Q: What does PBEsol on HSE06 geometries give for the Ir_i defect in α-quartz silicon(IV) oxide (charge 0, spin 1/2, about C1 symmetry, nucleus: Ir with 2 O at 1.97 to 2.11 Å and 1 Si at 2.25 Å, part of the defect and with the most spin) (remark: transition-metal guests' couplings missed their lab check; much of the isotropic part may be the PAW potential's error; the PAW potential made test molecules' isotropic parts too large; the orbital term is left out, and may be large; the isotropic part lacks core polarization)?
A: The A_iso(¹⁹³Ir) is 352 MHz.